Simulation summary

Crystal & Space group & Case & Functional & Remark & Result \\
\hline
AlBGaN$_{3}$ & Cm & at 8 GPa & rev-vdW-DF2 & doubtful & directionally averaged hole effective mass (harmonic mean) 0.876 mₑ \\
InN$_{2}$Sc & P3m1 & - & PW91 & doubtful & directionally averaged hole effective mass (harmonic mean) 0.582 mₑ \\
PdPtS$_{2}$Se$_{2}$ & - & freestanding sheet & PBE & doubtful & directionally averaged hole effective mass (harmonic mean) 1.040 mₑ \\
O$_{8}$Sn$_{3}$Ti & Immm & - & PBE & - & directionally averaged hole effective mass (harmonic mean) 1.635 mₑ \\
ScTaO4 & P21/c & - & PBE & - & directionally averaged hole effective mass (harmonic mean) 1.394 mₑ \\
Sc2AlGa3N6 & P2/m & - & LDA & doubtful & directionally averaged hole effective mass (harmonic mean) 0.587 mₑ \\
rocksalt BrNa & Fm$\bar{3}$m & - & LDA+SOC & - & directionally averaged hole effective mass (harmonic mean) 0.876 mₑ \\
GeSi2 & P3m1 & +1% uniaxial strain along [0001] & r2SCAN & - & directionally averaged hole effective mass (harmonic mean) 0.177 mₑ; E(ε) − E(0) 1.175 meV/atom; uniaxial stress (tension positive) 1.800 GPa \\
Ge$_{2}$MgO$_{6}$Zn & Pmc2$_{1}$ & - & LDA & - & directionally averaged hole effective mass (harmonic mean) 2.866 mₑ \\
BiClF$_{2}$La$_{2}$ & P4mm & - & PBE & doubtful: the gap is so narrow that the bands may be inverted & directionally averaged hole effective mass (harmonic mean) 0.229 mₑ \\
marcasite FeS$_{2}$ & Pnnm & - & PBEsol & doubtful & directionally averaged hole effective mass (harmonic mean) 0.781 mₑ \\
Al$_{2}$BaHfO$_{6}$ & R32 & at 12 GPa & PBEsol & - & directionally averaged hole effective mass (harmonic mean) 1.025 mₑ \\
HfO$_{8}$Si$_{2}$Sn & I$\bar{4}$m2 & - & r2SCAN & - & directionally averaged hole effective mass (harmonic mean) 2.232 mₑ \\
Ag$_{2}$GePbTe$_{4}$ & Ama2 & -0.8% isotropic strain within the (001) plane & optB88-vdW & doubtful & directionally averaged hole effective mass (harmonic mean) 0.281 mₑ \\
Cd$_{2}$O$_{6}$SnTi & R3 & -1% isotropic strain within the (0001) plane & r2SCAN & - & directionally averaged hole effective mass (harmonic mean) 1.268 mₑ; E(ε) − E(0) 2.594 meV/atom; average in-plane normal stress (+ tensile, − compressive) -3.207 GPa \\
YScAl2N4 & P4/mmm & - & PBEsol & - & directionally averaged hole effective mass (harmonic mean) 0.266 mₑ \\
AlB$_{5}$N$_{3}$P$_{3}$ & Amm2 & - & LDA & - & directionally averaged hole effective mass (harmonic mean) 0.153 mₑ \\
Cd$_{2}$S$_{2}$SeZn & P3m1 & - & PBEsol & - & directionally averaged hole effective mass (harmonic mean) 0.288 mₑ \\
HfO$_{4}$Si & F$\bar{4}$3m & - & r2SCAN & doubtful & directionally averaged hole effective mass (harmonic mean) 1.984 mₑ \\
MoO$_{6}$W & P4mm & - & rSCAN & doubtful & directionally averaged hole effective mass (harmonic mean) 1.656 mₑ \\
O$_{6}$PbSnTi$_{2}$ & Fm$\bar{3}$m & - & PBE & - & directionally averaged hole effective mass (harmonic mean) 0.377 mₑ \\
ClCsFRb & P4mm & - & vdW-DF-cx & doubtful & directionally averaged hole effective mass (harmonic mean) 3.402 mₑ \\
Ba3HfZr2O9 & P4/mmm & - & mBJ & doubtful & directionally averaged hole effective mass (harmonic mean) 1.504 mₑ \\
CdMg$_{5}$O$_{6}$ & C2/m & (001) plane strained biaxially by +1.5%, remaining dimensions unchanged & PBEsol & doubtful & directionally averaged hole effective mass (harmonic mean) 1.270 mₑ \\